Simulation summary

## gaseous NbF4(NMe3), name: tetrafluoro(trimethylamine)niobium
ωB97M-V//ωB97X-D3(BJ) results
remark: not checked against measurements
adiabatic electron affinity EA_ad: 0.65 eV